Calculations on a regular Si-O bond near the interface of SiO2 on relaxed Si0.25Ge0.75(001) (2.1 Å into the amorphous SiO2 from interface 1, total charge 0, reaction: among the atoms of Si-O + H2, a step that breaks Si-O and H-H and forms Si-H and O-H) with HISS (remark: one path at one site in one model; not checked against measurements) yield a formation energy of the initial state from the neutral site and gas-phase H2 of 0.04 eV and a relative energy of the final state (zero: separated neutral site and H2 gas molecule) of 1.91 eV.